Calculations on an O atom (bonded to 3 In and 1 Zn; 3.79 Å from the defect) at an O vacancy with one H 3.6 Å away (charge -1; as H on metal; the missing O was bonded to 2 In, 1 Ga and 1 Zn; the metals nearest to the vacant site are Zn at 1.8 Å, In at 1.8 Å, Zn at 2.5 Å, In at 2.7 Å and In at 3.5 Å) in non-crystalline In–Ga–Zn oxide with [In]:[Ga]:[Zn] = 4:1:1 with r²SCAN (remark: not checked against measurements; a learned potential made the glass; it may ionize in a larger cell; metals trap two of the electrons, and in HSE06 such forms are almost never as stable as charge +1; without the cell's charged background, about 0.2 eV higher per unit of positive charge; with the core hole its sign may differ) yield an O 1s XPS binding energy shift (initial-state approximation) referenced to the mean of all O sites in the defect-free film of -0.16 eV and an initial-state O 1s core-level binding energy shift relative to the same atom in the defect-free structure of 0.01 eV.

With r²SCAN, we obtain for an O atom (of a hydroxyl; neighbours Ga at 1.86 Å (which has 4 O), Ga at 1.97 Å (5 O); H at 0.968 Å; 0.97 Å from the defect) at interstitial H (charge -1; as a hydroxyl; nearest metals Ga at 2.4 Å, Ga at 2.4 Å, Ga at 2.9 Å, Ga at 3.3 Å and Ga at 3.4 Å) in amorphous Ga2O3 (remark: not checked against measurements; a learned potential made the glass; metals trap two of the electrons; includes a lasting rearrangement of the glass; without the cell's charged background, about 0.2 eV higher per unit of positive charge; with the core hole its sign may differ) an O 1s XPS binding energy shift (initial-state approximation) referenced to the mean of all O sites in the defect-free film of 1.04 eV and an initial-state O 1s core-level binding energy shift relative to the same atom in the defect-free structure of 1.59 eV.

With r²SCAN, we obtain for an O atom (bonded to 1 Ga and 3 Zn; 3.04 Å from the defect) at an O vacancy holding two H (charge 0; as two H on metals; the missing O was bonded to 1 In, 1 Ga and 1 Zn; nearest metals Ga at 1.7 Å, Zn at 2.1 Å, In at 2.2 Å, Zn at 3.4 Å and Ga at 3.5 Å) in non-crystalline In–Ga–Zn oxide with [In]:[Ga]:[Zn] = 2:1:2 (remark: not checked against measurements; a learned potential made the glass; with the core hole its sign may differ) an O 1s XPS binding energy shift (initial-state approximation) referenced to the mean of all O sites in the defect-free film of 0.61 eV and an initial-state O 1s core-level binding energy shift relative to the same atom in the defect-free structure of 0.10 eV.

Calculations on an O atom (bonded to 3 Ga; 2.47 Å from the defect) at interstitial H (charge -1; as H on metal; nearest metals Ga at 1.6 Å, Zn at 1.8 Å, Ga at 2.8 Å, Ga at 2.9 Å and Ga at 3.0 Å) in non-crystalline In–Ga–Zn oxide with [In]:[Ga]:[Zn] = 1:4:1 with r²SCAN (remark: not checked against measurements; a learned potential made the glass; usually not the lowest form at this charge; without the cell's charged background, about 0.2 eV higher per unit of positive charge; with the core hole its sign may differ) yield an O 1s XPS binding energy shift (initial-state approximation) referenced to the mean of all O sites in the defect-free film of -0.17 eV and an initial-state O 1s core-level binding energy shift relative to the same atom in the defect-free structure of -0.06 eV.

Calculations on an O atom (bonded to 1 Ga and 3 Zn; 2.73 Å from the defect) at an O vacancy holding two H (charge 0; as two H on metals; the missing O was bonded to 1 Ga and 3 Zn; nearest metals Zn at 2.0 Å, Ga at 2.2 Å, Zn at 2.3 Å, Zn at 2.3 Å and Ga at 3.3 Å) in amorphous ternary oxide containing gallium and zinc in a mole ratio of 1 to 2 with r²SCAN (remark: not checked against measurements; a learned potential made the glass; with the core hole its sign may differ) yield an O 1s XPS binding energy shift (initial-state approximation) referenced to the mean of all O sites in the defect-free film of 0.22 eV and an initial-state O 1s core-level binding energy shift relative to the same atom in the defect-free structure of 0.04 eV.

With r²SCAN, we obtain for an O atom (bonded to 3 In and 1 Zn; 3.43 Å from the defect) at an O vacancy holding one H (charge -1; as H on metal; the missing O was bonded to 4 In; nearest metals In at 1.7 Å, In at 1.9 Å, In at 2.6 Å, In at 2.6 Å and In at 4.0 Å) in amorphous In-Ga-Zn oxide (In:Ga:Zn = 10:1:1) (remark: not checked against measurements; a learned potential made the glass; it may ionize in a larger cell; metals trap two of the electrons, and in HSE06 such forms are almost never as stable as charge +1; without the cell's charged background, about 0.2 eV higher per unit of positive charge; with the core hole its sign may differ) an O 1s XPS binding energy shift (initial-state approximation) referenced to the mean of all O sites in the defect-free film of 0.26 eV and an initial-state O 1s core-level binding energy shift relative to the same atom in the defect-free structure of -0.09 eV.

With r²SCAN, we obtain for an O atom (bonded to 2 Ga and 1 Zn; 2.76 Å from the defect) (the lower in shift of 2 such) at an O vacancy holding one H (charge -1; as H on metal; the missing O was bonded to 2 Ga and 1 Zn; nearest metals Zn at 1.8 Å, Ga at 1.8 Å, Ga at 2.4 Å, Ga at 3.0 Å and Ga at 3.2 Å) in amorphous ternary oxide containing gallium and zinc in a mole ratio of 2 to 1 (remark: not checked against measurements; a learned potential made the glass; it may ionize in a larger cell; metals trap two of the electrons; without the cell's charged background, about 0.2 eV higher per unit of positive charge; with the core hole its sign may differ) an O 1s XPS binding energy shift (initial-state approximation) referenced to the mean of all O sites in the defect-free film of -0.31 eV and an initial-state O 1s core-level binding energy shift relative to the same atom in the defect-free structure of -0.18 eV.

Calculations on an O atom (bonded to 2 In and 1 Zn; 2.89 Å from the defect) at interstitial H (charge -1; as a hydroxyl; nearest metals Ga at 2.3 Å, In at 2.7 Å, In at 2.8 Å, In at 3.1 Å and Ga at 3.2 Å) in non-crystalline In–Ga–Zn oxide with [In]:[Ga]:[Zn] = 2:3:1 with r²SCAN (remark: not checked against measurements; a learned potential made the glass; it may ionize in a larger cell; metals trap two of the electrons, and in HSE06 such forms are almost never as stable as charge +1; without the cell's charged background, about 0.2 eV higher per unit of positive charge; with the core hole its sign may differ) yield an O 1s XPS binding energy shift (initial-state approximation) referenced to the mean of all O sites in the defect-free film of -0.26 eV and an initial-state O 1s core-level binding energy shift relative to the same atom in the defect-free structure of 0.03 eV.

With r²SCAN, we obtain for an O atom (bonded to 1 Ga and 2 Zn; 2.78 Å from the defect) at interstitial H (charge -1; as H on metal; nearest metals Zn at 1.7 Å, Zn at 1.8 Å, Zn at 2.3 Å, Zn at 2.4 Å and Zn at 2.7 Å) in amorphous ternary oxide containing gallium and zinc in a mole ratio of 1 to 1 (remark: not checked against measurements; a learned potential made the glass; usually not the lowest form at this charge; includes a lasting rearrangement of the glass; without the cell's charged background, about 0.2 eV higher per unit of positive charge; with the core hole its sign may differ) an O 1s XPS binding energy shift (initial-state approximation) referenced to the mean of all O sites in the defect-free film of -0.39 eV and an initial-state O 1s core-level binding energy shift relative to the same atom in the defect-free structure of 0.03 eV.

Calculations on an O atom (bonded to 2 In, 1 Ga and 1 Zn; 3.99 Å from the defect) at interstitial H (charge +1; as a hydroxyl; nearest metals Zn at 2.4 Å, In at 2.5 Å, Zn at 2.7 Å, In at 2.8 Å and Ga at 2.8 Å) in non-crystalline In–Ga–Zn oxide with [In]:[Ga]:[Zn] = 3:1:2 with r²SCAN (remark: not checked against measurements; a learned potential made the glass; without the cell's charged background, about 0.2 eV higher per unit of positive charge; with the core hole its sign may differ) yield an O 1s XPS binding energy shift (initial-state approximation) referenced to the mean of all O sites in the defect-free film of 0.12 eV and an initial-state O 1s core-level binding energy shift relative to the same atom in the defect-free structure of -0.01 eV.

Calculations on an O atom (bonded to 4 In; 2.60 Å from the defect) at an O vacancy holding two H (charge +2; as one H on metal and a hydroxyl; the missing O was bonded to 4 In; nearest metals In at 2.1 Å, In at 2.1 Å, In at 2.4 Å, In at 2.6 Å and In at 3.5 Å) in amorphous In2O3 with r²SCAN (remark: not checked against measurements; a learned potential made the glass; without the cell's charged background, about 0.2 eV higher per unit of positive charge; with the core hole its sign may differ) yield an O 1s XPS binding energy shift (initial-state approximation) referenced to the mean of all O sites in the defect-free film of 0.82 eV and an initial-state O 1s core-level binding energy shift relative to the same atom in the defect-free structure of 0.24 eV.

With r²SCAN, we obtain for an O atom (bonded to 4 In; 2.95 Å from the defect) at an O vacancy (charge +2; the missing O was bonded to 2 In and 2 Zn; nearest metals Zn at 1.7 Å, In at 2.2 Å, In at 2.3 Å, Zn at 2.9 Å and Zn at 3.2 Å) in amorphous ternary oxide containing indium and zinc in a mole ratio of 1 to 2 (remark: not checked against measurements; a learned potential made the glass; without the cell's charged background, about 0.2 eV higher per unit of positive charge; with the core hole its sign may differ) an O 1s XPS binding energy shift (initial-state approximation) referenced to the mean of all O sites in the defect-free film of -0.05 eV and an initial-state O 1s core-level binding energy shift relative to the same atom in the defect-free structure of 0.04 eV.